Computed values

At the PBE level, orthorhombic perovskite barium hafnium sulfide shows a density of 5.51 g/cc, an energy above the lowest-energy combination of other phases of -20 meV/atom and a cohesive energy of 5.36 eV atom⁻¹.